HSE06 run on Al₂ZnNiIr₂Zr₃ [#8], Hf substitutional on Zr (HfZr) (site 1 of 2), 1 in 9 finished: electronic DOS in a window of about ±0.4 eV centered on the Fermi energy = 0.447 states/eV per atom
PBEsol run on VHf₄C₅ [#166] finished: electronic DOS in a window of about ±0.4 eV centered on the Fermi energy = 0.273 states/eV per atom
PBEsol run on In₂AgMnTe₄ [#121] finished: electronic DOS in a window of about ±0.4 eV centered on the Fermi energy = 0.317 states/eV per atom, DOS spin polarization near EF = -64.10 %, maximum local spin moment = 3.914 μB
PET-OMat-S (machine-learned potential) run on Co₃RuSi₈ [#69], neutral Si antisite on the Co site (SiCo) (site 2 of 2), 24-atom cell, from the pure elements finished: defect formation energy = 1.76 eV
r2SCAN+rVV10 run on MnK₂GeF₆ [#148] finished: maximum local spin moment = 4.391 μB
HSE06 run on LaScZn2 [P4/mmm], (110) surface, 9.7 Å film finished: work function φ = 3.35 eV
PBEsol run on AgAu₆Mg [#187], Li substitutional on Au (LiAu) (site 2 of 2), 1 in 18 finished: electronic DOS in a window of about ±0.4 eV centered on the Fermi energy = 0.294 states/eV per atom
LDA run on YAlCO [R-3m], (11-20) surface, 8.6 Å film finished: electron affinity χ = 2.84 eV
PET-MAD-S 1.6 (machine-learned potential) run on Ir₃W [#221], Ta substitutional on W (TaW), 1 in 8 finished: substitution energy = -1.78 eV
PBEsol run on Ga₃Y₁₀Sb₃ [#189], neutral interstitial H (Hᵢ), 32-atom cell finished: electronic DOS in a window of about ±0.4 eV centered on the Fermi energy = 0.753 states/eV per atom
MS-PBEl run on AlHf₈ [#139], (001)-oriented surface, 4.3 Å film finished: work function φ = 3.66 eV
PET-OMat-S (machine-learned potential) run on GaCsH₄ [#62] finished: formation energy = -0.23 eV/atom
PBEsol run on Ta₂TiGe₂ [#127], (100)-oriented surface, 10.1 Å film finished: work function φ = 4.36 eV
optB88-vdW run on Ag₄LaCaSi₄ [#123], Sb substitutional on Si (SbSi) (site 1 of 2), 1 in 16 finished: electronic DOS in a window of about ±0.4 eV centered on the Fermi energy = 0.281 states/eV per atom
rVV10 run on VTi₂Se₆ [#12], two-dimensional (2D) nanosheet, 2 layers finished: computed VBM–CBM gap = 0.00 eV
rVV10 run on ZrI₂Cl [#40], Hf substitutional on Zr (HfZr), 1 in 8 finished: substitution energy = 0.38 eV
SCAN+rVV10 run on alpha-elemental tin, (311)-oriented surface, 7.9 Å film, hydrogen-capped finished: computed VBM–CBM gap = 0.94 eV [lab value: bulk Sn (α, Fd-3m): band gap = 0.0 eV (0 K)]
PET-OMat-S (machine-learned potential) run on In₂CuPd₃ [#123], (101)-oriented surface, 9.2 Å film finished: γ_surf = 1.22 J/m2
SG4 run on Zn₃RuCa₂ [#166], La substitutional on Ca (LaCa), 1 in 8 finished: substitution energy = -0.17 eV
PBEsol run on ε-Ti2N [P42/mnm], neutral Ti vacancy, 24-atom cell, Ti-rich finished: defect formation energy = 4.11 eV
LDA run on Al₂InNP₂ [#44], (100)-oriented surface, 5.6 Å film (remark: doubtful: it includes the strain energy of another functional's geometry) finished: γ_surf = 1.15 J/m2
SevenNet-0 (machine-learned potential) run on Mg₆SSe₅ [#157] finished: formation energy = -1.28 eV/atom
HSE06 run on AlCuZr [#189] finished: computed VBM–CBM gap = 0.00 eV
rev-vdW-DF2 run on Sn₃TaS₇Se [#156], neutral Se antisite on the S site (SeS) (site 7 of 7), 36-atom cell finished: electronic DOS in a window of about ±0.4 eV centered on the Fermi energy = 0.204 states/eV per atom
PBEsol run on MgPb6S7 [C2/m], (100) surface, 12.9 Å film finished: γ_surf = 0.30 J/m2
r²SCAN run on ZnCu₂SiO₄ [#12] finished: formation energy = -1.61 eV/atom
LDA run on TiW₂SiC₄ [#156], (11-20)-oriented surface, 8.0 Å film (remark: doubtful: it includes the strain energy of another functional's geometry) finished: γ_surf = 2.35 J/m2
r²SCAN run on Ir₃TiCa₂ [#194], neutral Ti vacancy (VTi), 36-atom cell finished: average outward displacement of the defect's nearest neighbors = 0.009 Å, largest atomic shift in the host crystal = 0.218 Å
vdW-DF3-opt1 run on AgCu2PS4 [Pmn21], Sb substituting for P, 1 in 4 (remark: doubtful: it includes the strain energy of another functional's geometry) finished: substitution energy = 0.90 eV
PBEsol run on CdSrRaSb₂ [#36], (110)-oriented surface, 9.4 Å film finished: γ_surf = 0.71 J/m2
r²SCAN run on rhombohedral nickel subselenide [#155], (0001)-oriented surface, 9.5 Å film finished: electronic DOS in a window of about ±0.2 eV centered on the Fermi energy = 0.823 states/eV per atom
r2SCAN0 run on SnCdNa₂S₄ [#82], Li substitutional on Na (LiNa) (site 2 of 2), 1 in 8 finished: computed largest spacing between adjacent energy levels near the Fermi level = 4.070 eV, computed energy separation between the highest filled and lowest empty states = 4.070 eV